hybrid DFT (HSE06) run on Ba1 F2 Li2 S2 Sr1 (P4mm) finished: formation energy = -2.64 eV/atom
DFT (r2SCAN) run on PbZn2O3 (Immm), on the lattice of BaZn2O3 finished: polycrystalline shear modulus in the Voigt-Reuss-Hill approximation = 39.58 GPa, E_Hill = 106.0 GPa, polycrystalline Poisson's ratio ν (Hill average) = 0.339, longitudinal sound velocity v_l (polycrystalline) = 4.492 km/s, isotropic aggregate V_S = 2.218 km/s
hybrid DFT (HSE06) run on SrMg2Cu2 (I4/mmm) finished: D(E) averaged from about 0.2 eV below to about 0.2 eV above E_F = 0.469 states/eV per atom, polycrystalline shear modulus in the Voigt-Reuss-Hill approximation = 9.51 GPa, E_Hill = 26.46 GPa, elastic stiffness c11 = 43.14 GPa, elastic stiffness c12 = 40.61 GPa, elastic stiffness c13 = 35.69 GPa
DFT (r2SCAN) run on beta-tin silicon (I4_1/amd) finished: density = 3.057 g/cm³, average nearest-neighbor distance ⟨d_NN⟩ = 2.479 angstrom, cell length a = 4.773 angstrom, lattice parameter c = 2.679 angstrom, minimum pair distance r_min around Si sites = 2.479 angstrom [experiment: Si (diamond, Fd-3m): density 2.329 g/cm³ (300 K)]